First-principles data

r2SCAN on r2SCAN+rVV10 geometries gives a C atom (bonded to 3 H and C) of intact adsorbed butanal on SiO<sub>2</sub> (amorphous, dried, strained and exposed Si, free OH: 1.4/nm²) (coverage 0.69 per nm²) (remark: one small patch, and a learned potential made the glass; the surface is metastable, as it has a lower form; at best metastable, as a reacted form is lower) a Bader charge of C (ground state) of 0.03 e, a Bader charge of C (with the core hole, counting its charge) of -1.11 e and an adsorbate's gain of Bader electrons with the core hole (which overstates the charge transfer) of 0.06.
r2SCAN+rVV10 gives pyridine adsorbed on Si(100)-(2×1), with one OH and one H on each dimer, and every OH on the same side of the row (coverage 0.85 per nm², intact) a net Bader charge on the adsorbate of 0.07 e and a vacuum level shift on adsorption of -0.51 eV.